Calculations on a neutral Ba vacancy in Ba2TiSnO6 [Amm2] (30-atom cell) with PBE (remark: doubtful: the moment doesn't fit the electron count, so bands are partly filled on this k-mesh) yield a cell spin magnetic moment of 1.812 Bohr magnetons and a largest local magnetic moment (spin contribution) of 0.099 Bohr magnetons.
With PBEsol, we obtain for a (100) slab of manganese phosphide (~10 Å thick, outermost P replaced by Te) a ⟨dNN⟩ of 2.312 Å, a thickness between the outermost atoms of 11.32 Å and a nearest-neighbor distance between a substituted site and the rest of the film of 2.678 Å.
With PET-OMAD-S (machine-learned potential), we obtain for HfTiS4 [Pc] a Voigt–Reuss–Hill shear modulus of 37.59 GPa, a VRH-averaged elastic modulus E of 97.13 GPa, a νH of 0.292, an aggregate compressional wave velocity VP of 4.907 km s⁻¹, a vt (polycrystal) of 2.660 km s⁻¹ and a θD from elastic constants of 334.3 K.
Calculations on the point defect Cl(S) in MoNbS2Se2 [#187] (1 in every 8 substituted) with LDA (remark: doubtful: it includes the strain energy of another functional's geometry) yield a substitution energy of -0.9 eV.
Calculations on BiAlV [#151] with vdW-DF-cx yield a near-Fermi-level density of states (DOS, window half-width ≈ 0.2 eV) of 0.628 states/eV per atom, a spin polarization near the Fermi level of 33.01 % and a largest local magnetic moment (spin contribution) of 0.650 Bohr magnetons.
With PBE, we obtain for a (11-20) slab of SnCdPt2 [#187] (d_slab = 6.2 Å) a ⟨dNN⟩ of 2.711 Å, a z_max − z_min of the slab's atomic positions of 4.113 Å and a separation of the closest pair of atoms of 2.685 Å.
Calculations on a (010) slab of W2NbSiGe5 [#8] (d_slab = 4.7 Å) with PET-OMat-S (machine-learned potential) yield an E_surf of 1.4 J m⁻².
With LDA, we obtain for the point defect V(Sr)× in Hf3Sr2BaO9 [#123] (supercell size: 30 atoms) (remark: doubtful: the moment doesn't fit the electron count, so bands are partly filled on this k-mesh) a cell spin magnetic moment of 0.800 Bohr magnetons and a largest local magnetic moment (spin contribution) of 0.070 Bohr magnetons.
Calculations on a (010) slab of Mg4Se3Te [#8] (d_slab = 4.3 Å) with LDA (remark: doubtful: it includes the strain energy of another functional's geometry) yield an E_surf of 0.5 J m⁻².
Calculations on ScGaN2 [P3m1] with r2SCAN yield a calculated Eg^dir of 2.746 eV.
Calculations on the (111) surface of fcc Ir [Fm-3m] (4.5 Å film) with PBE yield a ⟨dNN⟩ of 2.673 Å, a z_max − z_min of the slab's atomic positions of 2.155 Å and a separation of the closest pair of atoms of 2.673 Å.
Calculations on a neutral Al vacancy in AlNbCo6 [P4/mmm] (32-atom cell) with r2SCAN yield a near-Fermi-level density of states (DOS, window half-width ≈ 0.4 eV) of 0.746 states/eV per atom, a spin polarization near the Fermi level of -76.68 %, a cell spin magnetic moment of 25.15 Bohr magnetons and a largest local magnetic moment (spin contribution) of 1.829 Bohr magnetons.
Calculations on a (11-20) slab of Sn2GeSeTe2 [#156] (d_slab = 8.5 Å) with PBEsol yield an IP of 4.6 eV.
With r2SCAN, we obtain for the (11-20) surface of MgZnTe2 [R3m] (8.8 Å film) an E_surf of 0.3 J m⁻².
With r2SCAN, we obtain for fluorite-type scandium dihydride [#225] a near-Fermi-level density of states (DOS, window half-width ≈ 0.4 eV) of 0.225 states/eV per atom.
With PBE, we obtain for In2Al4As5P [#8] an aggregate compressional wave velocity VP of 5.158 km s⁻¹, a vt (polycrystal) of 2.931 km s⁻¹ and a θD from elastic constants of 332.6 K.
With PBEsol, we obtain for CoMo2S4 [#12] a near-Fermi-level density of states (DOS, window half-width ≈ 0.2 eV) of 0.500 states/eV per atom.
With PW91, we obtain for the (100) surface of HInO2 [Pmn21] (6.7 Å film) an IP of 6.6 eV.
With PBEsol, we obtain for Hf2TiVO8 [Pm] a unit-cell edge length a of 6.202 Å, a lattice constant b of 3.869 Å and a length of lattice vector c of 9.147 Å.
With PBE, we obtain for a (100) slab of CoLaSi (ca. 8 Å thick, in the ordered crystal's own setting, outermost Si sites occupied by Ga) a ⟨dNN⟩ of 2.479 Å, a thickness between the outermost atoms of 6.592 Å and a nearest-neighbor distance between a substituted site and the rest of the film of 2.422 Å.
With PBEsol, we obtain for the (010) surface of Pb3Se2Te [P21/m] (8.8 Å film) an electron affinity of 3.9 eV.
With MACE-MPA-0 (machine-learned potential), we obtain for Al2Sc2InYN6 [#5] a volume per atom of 11 A^3/atom.
With r²SCAN+rVV10, we obtain for a (11-20) slab of SnPbSTe [#160] (d_slab = 6.5 Å) a calculated Eg^dir of 0.553 eV.
With LDA, we obtain for a sheet of W2Mo2S5Se3 [Cm] (2 layers) (remark: doubtful) an IP of 4.9 eV.